DFT results

Within HSE, C on the Al site adjacent to Ca on the Al site in alpha-aluminium oxide (charge +1, spin 1/2, about C1 symmetry, nucleus: Ca with 6 O at 2.08 to 2.34 Å, part of the defect, 2.08 Å from the atom with the most spin) (remark: a lower, rearranged state exists; the isotropic part lacks core polarization) is found to have a principal ⁴³Ca hyperfine coupling smallest in magnitude of -13.1 MHz, a principal ⁴³Ca hyperfine coupling of middle magnitude of -13.2 MHz and a principal ⁴³Ca hyperfine coupling largest in magnitude of -26.3 MHz.